First-principles data

We ran r²SCAN with HSE06 band edges on the V_As defect in Al₅As₃S₃ (Pmm2) (1c position, (x, y, z) = (0.5, 0, 0.26), growth chemical potentials minimizing the defect's E_form) (remark: further charges may be stable) and found that its ΔHf (EF = E_VBM + Eg/2) is 2.76 eV. When the Er_Ca defect in Ca₂Ti₃O₈ (C2/m) (optimal growth conditions for forming the defect) is calculated with r²SCAN with HSE06 band edges (remark: further charges may be stable), the ΔHf (EF = E_VBM + Eg/2) is -1.76 eV. We ran r2SCAN on the Al–Si antisite pair in Ba₃Al₂Si₂ (Immm) (charge: 0) and found that its formation energy of a pair of neighbouring anti-site defects is 0.36 eV. We ran r²SCAN with HSE06 band edges on the Tl_Pb defect in Pb₂(SO₄)F₂ (lead fluoride sulfate) (C2/c) and found that its (+/−) defect level above the top of the valence band is 1.17 eV and its (+/−) defect level below the bottom of the conduction band is 3.88 eV.